First-principles data

With r2SCAN+rVV10, we obtain for a free-standing (111) film of 5 cation layers cut from non-polar orthorhombic (Pbcn) ZrO2 (indexed on a 5.0 × 5.6 × 5.2 Å cell, with 4 H2O taken up on each face per 48 Å² cell) (remark: not checked against measurements; the Pbcn crystal isn't quite a minimum; some molecules are loosely bound and turn easily; sensitive to the arrangement of H; the k-mesh can miss a band edge) an ionization energy averaged over both surfaces of 7.17 eV, a depth of the conduction band minimum below the vacuum level, averaged over both faces of 2.17 eV and a calculated band gap (counting any surface states) of 5.01 eV.

Calculations on a freestanding HfO2 membrane with (110) faces and 6 cation layers, derived from the tetragonal P42/nmc polymorph (indexed on a 3.6 × 3.6 × 5.2 Å cell, in-plane lattice relaxed, with areas as cut, bare, held to its symmetry) with one-shot HSE06 on r2SCAN+rVV10 orbitals and geometries (remark: not checked against measurements; keeps its phase only while its symmetry is held; the k-mesh can miss a band edge) yield an ionization energy averaged over both surfaces of 8.51 eV, a depth of the conduction band minimum below the vacuum level, averaged over both faces of 3.16 eV and a calculated band gap (counting any surface states) of 5.35 eV.